Calculated properties

α-cristobalite SiO2(101) with 4.9 single silanols per nm², reaction O-SiH3* + iPrOH → O-SiH2(OiPr)* + H2 (co-reactant's ligand exchange; following O-H* + SiH3(NiPr2) → O-SiH3* + HNiPr2; the grafted Si is bonded to one O of the surface), 1.63 nm² cell
functional: r²SCAN+rVV10
transition-state ν_imag (lower bound): 899 1/cm

bare monoclinic ZrO2(-111), reaction TiCl4 → TiCl3* + Cl* (dissociative adsorption), 1.33 nm² cell
functional: r²SCAN+rVV10
remark: so low a frequency is only rough
transition-state ν_imag (lower bound): 69 1/cm

NH2/NH-terminated β-Si3N4(0001) (6.0 NH2/nm², 6.0 NH/nm²), etch step (*N)2(*NH)Si(SH) + HCl(g) → (*N)2(*NH)SiCl + H2S(g) (HCl replacing SH), 1.50 nm² supercell
functional: r²SCAN+rVV10
remark: the saddle may be that of another motion; so low a frequency is only rough
transition-state imaginary frequency ν‡ (lower limit): 49 1/cm

hydroxylated α-phase Al2O3(0001) at 15.3 bridging OH per nm², reaction O-H* + WCl6 → O-WCl5* + HCl (first ligand exchange), 1.37 nm² surface cell
functional: r²SCAN+rVV10
remark: the saddle covers only a later part of the step; so low a frequency is only rough
transition-state ν_imag (lower bound): 98 1/cm

Si(110), with one H on each top Si atom, etch step (*Si)(*SiH)2Si• + XeF2(g) → (*Si)(*SiH)2SiF + XeF(g) (the dangling bond taking F from XeF2), 1.25 nm² cell
functional: r²SCAN+rVV10
remark: so low a frequency is only rough
transition-state imaginary frequency ν‡ (lower limit): 119 1/cm